[RPBE ΔSCF on r²SCAN+rVV10 geometries] bare Ir(111), surface Ir atom (bonded to 9 Ir, and to N of the adsorbate; 0.1 Å above the adsorbate-free surface's top heavy atom; one of 2 alike) beside the adsorbed product of the step NH2* → NH* + H* (earlier: NH2 is adsorbed alone), coverage 0.98 per nm² (remark: the product may have lower forms): Ir 4f7/2 core-level binding energy (CLBE, Fermi-level reference, aligned to one measured peak) = 60.62 eV, Ir 4f7/2 core-level shift with respect to the substrate line = -0.19 eV